Calculated properties

Compound & Symmetry & Case & Method & Remark & Semilocal ionisation potential IP = E$_{vac}$ − E$_V$ [eV] & Electron affinity E$_{ea}$ calculated with a semilocal XC functional [eV] \\
\hline
Cs2NaGaAs2 & Ibam & (010) surface & r2SCAN+rVV10 & - & 1.72 & 0.16 \\
PbTiSnO6 & P42nm & (110) surface & r2SCAN+rVV10 & - & 7.73 & 5.97 \\
gallium(II) oxide (GaO) & P-6m2 & (0001) surface & r2SCAN+rVV10 & - & 7.08 & 5.67 \\
HgCd(OH)$_2$F$_2$ (100) surface & P2$_1$ & - & r2SCAN+rVV10 & about 1.2 eV less on a face of like energy & 6.97 & 5.48 \\